Calculations on an O atom (in ClMoO2; bonded to Mo) of reacted MoO2Cl2 (split into ClMoO2 (on Ge and Si) and Cl (on Si)) on bare Si<sub>0.5</sub>Ge<sub>0.5</sub>(100) slab with surface dimers buckled in a p(2 × 2) pattern (adsorbed at a surface density of 0.82 × 10¹⁴ per cm²) with r2SCAN+rVV10 (remark: one random arrangement of the alloy; other products may be lower) yield a bond length O-Mo of 1.67 Å and a height above the adsorbate-free surface's top heavy atom of 1.9 Å.

With r2SCAN+rVV10, we obtain for an O atom (in Cl2HMoO; bonded to Mo) of reacted MoO2Cl2 (split into Cl2HMoO (with H from the slab, on Si) and O (on Si)) on Si(100)-(2×1), with one H on each dimer atom (coverage 0.85 per nm²) (remark: other products may be lower) a bond length O-Mo of 1.66 Å and a height above the adsorbate-free surface's top heavy atom of 2.6 Å.